Calculated properties

Calculations on a short-circuited Pt(111)/Hf₀.₅Zr₀.₅O₂(111)/Pt(111) capacitor with the film in the ferroelectric Pca2_1 phase (6 cation planes thick, ordered alloy, fcc Pt strained to fit the film, abrupt single-domain model, polarization counted from cubic fluorite, with 1/2 O added and 1/2 H added for each outermost cation at its top interface, polarized toward the top interface) with PBEsol with a finer k-mesh on r2SCAN+rVV10 geometries (remark: not checked against measurements; an electrode reconstructed; an electrode reconstructed in the reference capacitor; includes any change in the interface's reconstruction) yield an energy change from the stoichiometric interface relative to O₂ and H₂ at 0 K, uncorrected of -2.27 eV per OH added.